amorphous indium gallium zinc oxide with an atomic ratio of In:Ga:Zn = 5:1:3, In atom (bonded to 6 O; 3.05 Å from the defect) at interstitial H (charge -1; as H on metal; nearest metals Zn at 1.7 Å, In at 2.0 Å, In at 3.0 Å, Zn at 3.1 Å and In at 3.5 Å); r²SCAN (remark: not checked against measurements; a learned potential made the glass; usually not the lowest form at this charge; without the cell's charged background, about 0.2 eV higher per unit of positive charge; with the core hole its sign may differ); In 1s binding energy shift in the initial-state approximation, relative to the In mean in the pristine film -0.10 eV; change in the atom's initial-state In 1s binding energy on introducing the defect 0.00 eV
hydroxylated α-cristobalite SiO$_{2}$(101) (single silanols, 4.9 OH/nm²), band of the antisymmetric C-H stretch of CH3 bonded to Si (4 modes per cell) at the reacting site after the step O-H* + SiMe3Cl → O-SiMe2Cl* + CH4, 1.6 nm² per periodic cell; GGA-PBEsol (remark: the product may have lower forms); mean bond distance of the stretching bonds 1.103 angstrom
amorphous indium gallium zinc oxide with an atomic ratio of In:Ga:Zn = 3:1:1, O atom (bonded to 1 In and 2 Ga; 3.09 Å from the defect) at interstitial H (charge -1; as a hydroxyl; nearest metals Ga at 2.5 Å, In at 2.7 Å, In at 3.0 Å, In at 3.0 Å and In at 3.3 Å); HSE06 on r2SCAN geometries (remark: such values missed their lab check; a learned potential made the glass; it may ionize in a larger cell; metals trap two of the electrons, and in HSE06 such forms are almost never as stable as charge +1; includes a lasting rearrangement of the glass); electric quadrupole coupling constant C_Q of the O-17 nucleus 5.72 MHz
*N$_{2}$H$_{4}$ → *NH$_{2}$NH + *H on NH*-precovered Ru(0001), 9.8 NH* nm⁻², slab cell with a surface area of 1.02 nm²; optB88-vdW//rev-vdW-DF2 (remark: the same calculation in rev-vdW-DF2 missed its lab check on clean surfaces' barriers; the layer rearranges into a higher form than its reference, and a lower one may exist); E$_{a}$ from the adsorbed reactant 1.15 eV; activation barrier for the back reaction starting from separately adsorbed products 0.63 eV; E$_{TS}$ − E(gas-phase reactant) 0.39 eV; change in transition-state energy from the clean surface, with both energies relative to the gas 1.17 eV
surface reaction SiF$_{3}$* → SiF$_{2}$* + F* on the Si-terminated IrSi(011) surface (axes b < a < c); harmonic transition-state theory on RPBE//rev-vdW-DF2; log₁₀ of the forward rate constant k$_{f}$ (s⁻¹) at 200 °C 9.5; log₁₀ of the forward rate constant k$_{f}$ (s⁻¹) at 300 °C 10.0; log₁₀ of the forward rate constant k$_{f}$ (s⁻¹) at 400 °C 10.3; base-10 logarithm of the per-site reverse rate constant in s⁻¹ at 300 °C and unit coverages 5.6
rhombohedral KZrS$_{2}$ (R$\bar{3}$m), r2SCAN-optimized geometry; HSE (remark: the lattice has imaginary phonons at 295 K in one or more functionals); Sharvin conductance per unit area through the (0001) plane 0.102 ×10¹⁵ S/m²; Sharvin conductance per unit area through the (10$\bar{1}$0) plane 0.465 ×10¹⁵ S/m²; Sharvin conductance per unit area through the (11$\bar{2}$0) plane 0.461 ×10¹⁵ S/m²; Sharvin conductance per unit area through the (10$\bar{1}$1) plane 0.460 ×10¹⁵ S/m²
the reaction cyclo[CCHCH(O)CHCHCH]* + O* → cyclo[CCCH(O)CHCHCH]* + OH* on Rh(211); harmonic transition-state theory on r2SCAN+rVV10//rev-vdW-DF2 (remark: the same calculation in rev-vdW-DF2 missed its lab check on barriers; the slab's lower magnetic state isn't used); log10 k$_{fwd}$ (s⁻¹ per site, unit coverages) at 200 °C -0.2; log10 k$_{fwd}$ (s⁻¹ per site, unit coverages) at 300 °C 2.1; log10 k$_{fwd}$ (s⁻¹ per site, unit coverages) at 400 °C 3.7; base-10 logarithm of the per-site reverse rate constant in s⁻¹ at 300 °C and unit coverages -3.5
an O vacancy holding two H in amorphous In-Ga-Zn oxide (In:Ga:Zn = 3:1:2); HSE06 (relaxed in HSE06) (remark: a learned potential made the glass; not checked against measurements; in r2SCAN it would probably ionise first at some sites; a larger cell would probably lower r2SCAN's barrier at most sites); scatter across sites (one standard deviation) of the lowest single-hop barrier to association of two cation-bound H atoms into H$_{2}$ in charge state 0 0.19 eV
the aqueous cleavage of the Si-N bond of Si(OH)3-N(CH3)2 (a cluster model of SiCN) by H3PO4, 3 further explicit waters, etchant at 1 mol/L, associative path; r2SCAN-D4/SMD//B3LYP-D4 (remark: this method missed its lab check; ωB97M-V's Si-N barriers are far below those from measured etch rates); overall free-energy barrier ΔG‡ (25 °C, largest climb from the reactants or any earlier minimum) 27.4 kJ/mol; base-10 logarithm of the per-bond Eyring rate in s⁻¹ at 25 °C and an etchant concentration of 1 mol L⁻¹ 8.0
InGaZnO$_{4}$ with an amorphous structure, O atom (bonded to 2 Ga and 2 Zn; 3.41 Å from the defect) at an O vacancy (charge 0; the missing O was bonded to 2 Ga and 1 Zn; nearest metals Ga at 1.3 Å, Zn at 1.9 Å, Ga at 2.5 Å, Ga at 3.1 Å and Zn at 3.4 Å); LAK on r2SCAN geometries (remark: such values missed their lab check; a learned potential made the glass); electric quadrupole coupling constant C_Q of the O-17 nucleus 3.14 MHz
SiH2(NMe2)2 adsorbed on bare Ge(100), with buckled dimers (p(2×2)), intact molecule, surface coverage 0.78 nm^-2; ωB97M-V//r2SCAN+rVV10 (remark: the same calculation in r2SCAN+rVV10 missed its lab check); electronic adsorption energy ΔE$_{ads}$, exothermic negative -1.85 eV
4H-SiC, tin dopant on a carbon site, polytype 4H, site C_h, q = +1, unpaired electrons: 1, N$_{def}$ = 1E20 cm^-3, carrier scattering excluded, direction-averaged; r2SCAN + T-matrix and Boltzmann transport (remark: this method missed its lab check on dopants that give free carriers; the defect's scattering is probably a little low; leaves out scattering by the defect's spin or reorientation; rough, as its electronic state depends on the k-points); thermal conductivity (lattice part, 200 K) 177 W/mK; thermal conductivity (lattice part, 400 K) 96.4 W/mK; thermal conductivity (lattice part, 600 K) 71.1 W/mK